DFT results

We ran one-shot HSE06 on r2SCAN+rVV10 orbitals and geometries on an unsupported 8-cation-layer (101) slab cleaved from ferroelectric o-ZrO2 (Pca21) (polar axis c, 1×2 cell, with 3 × (OH⁻ added on the positive face and H⁺ added on the negative face) per 74 Å² cell) (remark: not checked against measurements; includes the effect of the field from its faces' net charge; the bare film is only metastable) and found that its adsorption energy ΔE_ads of H2O on the bare slab, normalized per pair of surface charges added (negative if stabilizing) is -2.190 eV.
We ran r2SCAN+rVV10 on an unsupported 6-cation-layer (001) slab cleaved from ferroelectric o-Hf0.5Zr0.5O2 (Pca21) (polar axis c, Hf and Zr in alternate planes, 1×2 cell, with 1 × (F⁻ added on the positive face and O replaced by F on the negative face) per 53 Å² cell) (remark: not checked against measurements; includes the effect of the field from its faces' net charge; rough, as the bare film leaves this phase) and found that its ΔE_rxn per surface charge pair for bare slab + HF → modified slab + H2O is -0.676 eV.